DFT results

[DFT (LDA)] GeBi₂Te₄ [R3̄m], freestanding sheet, 1 layer: calculated E_g (direct) = 1.060 eV; vs experiment: bulk GeBi2Te4 (R-3m): band gap 0.2 eV (0 K)